DFT results

HISS run on cubic Mg₄Pt₄ZnIn₃ (P4̄3m, no. 215) (remark: doubtful) finished: E_mix (ref. MgPtIn and MgPtZn, both F4̄3m) = 11.54 meV per atom